With DFT-LDA, we obtain for AgPdH3 (P6_3/mmc, #194) a lowest optical phonon at the zone centre (negative if imaginary) of -495.9 cm⁻¹. Calculations on Tl6MoO12 (R-3, #148) with DFT (r2SCAN) yield a lowest optical phonon at the zone centre (negative if imaginary) of -82.51 cm⁻¹. With r²SCAN+D3(BJ), we obtain for Y2In2Se5S (Cm, #8) (ε = -4.5% along [001], all other strain components zero) a lowest optical phonon at the zone centre (negative if imaginary) of 27.62 cm⁻¹. Calculations on Al5C3N (P6_3mc, #186) with DFT (r2SCAN) yield a lowest optical phonon at the zone centre (negative if imaginary) of 84.47 cm⁻¹, a mean electronic relative permittivity of 6.477 and a long-wavelength refractive index (mean over directions) of 2.545. Calculations on ZrTiSe4 (P2/m, #10) (under uniaxial strain of -2% in the [010] direction) with r²SCAN+D3(BJ) yield a lowest optical phonon at the zone centre (negative if imaginary) of -67.43 cm⁻¹. Calculations on NbMoNiAl (F-43m, #216) with DFT (PBEsol) yield a lowest optical phonon at the zone centre (negative if imaginary) of 175.8 cm⁻¹. Calculations on Mo2Co3Ni (P-6m2) with DFT (r2SCAN) yield a lowest optical phonon at the zone centre (negative if imaginary) of 67.28 cm⁻¹. Calculations on Hf4FeNi (P4/mmm) with hybrid DFT (HSE06) yield a lowest optical phonon at the zone centre (negative if imaginary) of 52.50 cm⁻¹. With DFT (PBEsol), we obtain for MgZr6Sn (P-6m2, #187) a lowest optical phonon at the zone centre (negative if imaginary) of 87.92 cm⁻¹. With DFT (r2SCAN), we obtain for HfTa2C3 (Immm, #71) a lowest optical phonon at the zone centre (negative if imaginary) of 121.6 cm⁻¹. Calculations on Au8OF6 (R-3, #148) with hybrid DFT (HSE06) yield a lowest optical phonon at the zone centre (negative if imaginary) of -26.23 cm⁻¹. Calculations on half-Heusler HfPtGe (F-43m, #216) (under uniaxial strain of +1.2% in the [001] direction) with DFT (PBEsol) yield a lowest optical phonon at the zone centre (negative if imaginary) of 168.8 cm⁻¹, a mean lattice thermal conductivity at 300 K of 17.95 W/(m K), a lattice thermal conductivity across the c axis at 300 K of 17.95 W/(m K), a lattice thermal conductivity along the c axis at 300 K of 17.95 W/(m K) and a mean lattice thermal conductivity at 300 K with a single isotope of each element of 18.48 W/(m K). With DFT (r2SCAN), we obtain for Zn2Ga3AlO8 (R-3m, #166) (+3% biaxial strain parallel to (0001), zero out-of-plane strain) a lowest optical phonon at the zone centre (negative if imaginary) of 133.8 cm⁻¹, a mean electronic relative permittivity of 3.802, a long-wavelength refractive index (mean over directions) of 1.950 and a birefringence (extraordinary less ordinary index) of -0.043. With DFT (PBEsol), we obtain for BaSnS2 (Pm) a lowest optical phonon at the zone centre (negative if imaginary) of 63.86 cm⁻¹. With DFT (r2SCAN), we obtain for Cd2Hg3Zn3S8 (P3m1, #156) a lowest optical phonon at the zone centre (negative if imaginary) of 16.73 cm⁻¹, a mean lattice thermal conductivity at 300 K of 1.284 W/(m K), a lattice thermal conductivity across the c axis at 300 K of 1.603 W/(m K) and a mean lattice thermal conductivity at 300 K with a single isotope of each element of 1.306 W/(m K). With vdW-DF3-opt2, we obtain for ruthenium tetroxide (I-42m, #121) (P = 6 GPa) a lowest optical phonon at the zone centre (negative if imaginary) of 164.5 cm⁻¹. With DFT (r2SCAN), we obtain for Sn2Si3Ge5 (R3m) (+1.5% shear strain between [0001] and [1-100]) a lowest optical phonon at the zone centre (negative if imaginary) of 39.84 cm⁻¹. With PET-OMat-S (machine-learned potential), we obtain for Ba2FeH6 (Fm-3m, #225) a lowest optical phonon at the zone centre (negative if imaginary) of 99.16 cm⁻¹. With DFT (PBEsol), we obtain for ZrWAlC (P-3m1, #164) a lowest optical phonon at the zone centre (negative if imaginary) of 70.57 cm⁻¹, a resistivity from phonons at 300 K (in the basal plane) of 23.14 μΩ cm, a resistivity from phonons at 300 K (along c) of 124.4 μΩ cm and an electrons' mean free path at 300 K of 6.665 nm. With DFT (PBEsol), we obtain for Ba2HfTaO6 (Fm-3m, #225) a lowest optical phonon at the zone centre (negative if imaginary) of 108.1 cm⁻¹, an electron-phonon coupling constant λ of 0.202 and an electrons' mean free path at 300 K of 14.35 nm. Calculations on NaOsF6 (R-3, #148) with DFT (PBEsol) yield a lowest optical phonon at the zone centre (negative if imaginary) of -70.51 cm⁻¹. With DFT (PBEsol), we obtain for PbSi4C3Ge2 (Cm, #8) a lowest optical phonon at the zone centre (negative if imaginary) of 72.73 cm⁻¹. Calculations on RuCo2Ag (P3m1, #156) (P = 9 GPa) with DFT (PBEsol) yield a lowest optical phonon at the zone centre (negative if imaginary) of 75.59 cm⁻¹. Calculations on Na2La2SSe3 (P3m1, #156) with DFT (PBEsol) yield a lowest optical phonon at the zone centre (negative if imaginary) of 21.18 cm⁻¹, a mean electronic relative permittivity of 5.854, a long-wavelength refractive index (mean over directions) of 2.420 and a birefringence (extraordinary less ordinary index) of -0.267.